compound	space group	system	functional	workfunction [eV]
La3PdAl3Ge2	P-62m, hexagonal	(0001) facet, terminated by Al3Ge2 over La3Pd	DFT (r2SCAN)	4.82
Ti2ZnC	P6_3/mmc, hexagonal	(10-10) facet, terminated by Zn (out of Ti2Zn) over 2 Ti (out of Ti2Zn) and 2 C	DFT (r2SCAN)	3.42
CaYRh2Zn	Imm2, orthorhombic	(101) facet, terminated by Y over 2 Rh	DFT (r2SCAN)	2.63
Sc3NiSi3	C2/m	(010) surface, ending in Sc3NiSi3 over Sc3NiSi3	DFT (r2SCAN)	4.01